Simulation summary

When trigonal Ge$_3$Si$_2$Sn (P3m1) (+0.5% axial strain in the [0001] direction) is calculated with DFT-r2SCAN, the energy relative to the unstrained cell is 0.278 meV/atom and the uniaxial stress, positive in tension is 0.752 GPa.
We ran PET-OMAD-S (machine-learned potential) on monoclinic Ge$_2$PdPt$_3$Si$_2$ (Pm) (ε = +1.6% along [100], all other strain components zero) and found that its energy relative to the unstrained cell is 2.738 meV/atom and its uniaxial stress, positive in tension is 3.473 GPa.
When orthorhombic N$_3$NbTaTi (Pmm2) (-1% axial strain in the [001] direction) is calculated with PET-MAD-S 1.6 (machine-learned potential), the energy relative to the unstrained cell is 1.727 meV/atom and the uniaxial stress, positive in tension is -5.282 GPa.
When orthorhombic ordered In$_{0.5}$Ga$_{0.5}$Se$_{0.5}$Te$_{0.5}$ (Ima2) (biaxially strained by +1.5% in the (001) plane, cell otherwise fixed) is calculated with DFT-PBE, the energy relative to the unstrained cell is 2.122 meV/atom and the mean in-plane stress, positive in tension is 0.824 GPa.
When In5Al2PAs6 (Imm2) (-1.5% biaxial strain in the (001) plane) is calculated with DFT-PBEsol, the energy relative to the unstrained cell is 3.225 meV/atom and the mean in-plane stress, positive in tension is -1.321 GPa.
When La$_2$O$_7$Ti$_2$ pyrochlore (biaxially strained by +3% in the (110) plane, cell otherwise fixed) is calculated with PET-MAD-S 1.6+D3(BJ) (machine-learned potential), the energy relative to the unstrained cell is 29.63 meV/atom and the mean in-plane stress, positive in tension is 11.45 GPa.
When Ag2In (Pmm2) (+2.4% biaxial strain in the (100) plane, other dimensions held) is calculated with PBE+D3 (remark: doubtful), the energy relative to the unstrained cell is 11.06 meV/atom.
When ZrPtSi (F-43m) (-1% biaxial strain in the (001) plane) is calculated with PET-MAD-S 1.6+D3(BJ) (machine-learned potential), the energy relative to the unstrained cell is 2.680 meV/atom and the mean in-plane stress, positive in tension is -2.368 GPa.
When SnGe (R3m) (+0.5% biaxial strain in the (0001) plane) is calculated with GFN1-xTB (tight binding), the energy relative to the unstrained cell is 0.458 meV/atom and the mean in-plane stress, positive in tension is 0.401 GPa.
We ran MACE-MPA-0 (machine-learned potential) on tetragonal As$_2$Fe$_2$K (I4/mmm) (ε = -4.5% along [110], all other strain components zero) and found that its energy relative to the unstrained cell is 15.34 meV/atom and its uniaxial stress, positive in tension is -5.667 GPa.
When In3P2As (P3m1) (-1% biaxial strain in the (0001) plane) is calculated with DFT (LDA), the energy relative to the unstrained cell is 2.539 meV/atom and the mean in-plane stress, positive in tension is -1.445 GPa.
We ran PET-OMat-S (machine-learned potential) on a sheet of HfTaSe4 (+2% uniaxial strain in its plane, at right angles to a shortest lattice vector) and found that its energy relative to the unstrained cell is 3.295 meV/atom and its uniaxial stress, positive in tension is 1.351 N/m.